DFT results

Sc2Pt3Si5 (space group Cmc21) | r2SCAN | permittivity at 633 nm (ε1): 12 | permittivity at 633 nm (ε2): 22
CsCo2PdBr8 (space group R-3) | r2SCAN+U+rVV10 | electrons per atom (filled shells, Br 4p): 5.4 | band centre from the valence band top (filled shells, Br 4p): -2.29 eV
orthorhombic BiSbSe3 (space group Pnma) | r2SCAN shifted to the HSE06 gap + spin-orbit coupling | calculated onset above band gap: 0.05 eV | onset of direct absorption at 10 per μm: 1.49 eV | direct absorption at 589 nm: 38 per μm | efficiency of an ideal solar cell 0.5 μm thick by direct absorption: 29.4 %
In2Ga5Sn2 (space group C2/m) | r2SCAN | states at the Fermi level: 0.39 per eV per atom
HfRh2IrB (space group P4/mmm) | r2SCAN | resistivity times mean free path along worst axis: 314 ×10⁻¹⁶ Ω m²
BaYBSe4 (space group P21/m) | HSE06 | calculated band gap: 2.12 eV
C14H11LiO4 (space group P-1) | HSE06 | calculated band gap: 4.44 eV
Rb4AuH3 (space group Pmmm) | r2SCAN+rVV10 | volume: 30.8 Å³/atom
Ta2Nb2Mo3 (space group R-3m) | r2SCAN | unscreened plasma energy of free electrons: 7.29 eV | least unscreened plasma energy over polarisations: 7.14 eV | lowest plasmon: 10.99 eV | plasmonic quality −ε1/ε2 at 633 nm: 0.16 | sunlight absorbed by an opaque piece: 32 % | daylight through a 10 nm film: 16 %
MnCoNi14 (space group Amm2) | r2SCAN | nearest neighbours (Co–Ni): 2.44 Å | nearest neighbours (Ni–Ni): 2.45 Å | nearest neighbours (Mn–Ni): 2.47 Å
NaReCl6 (space group C2/m) | r2SCAN+rVV10 | hole mass (at 3° from c): 3.2 m_e | hole mass (along b): 7.8 m_e | hole mass (at 3° from the normal to the bc plane): 14 m_e
LaPS4 (space group I41/acd) | HSE06 | calculated band gap: 3.54 eV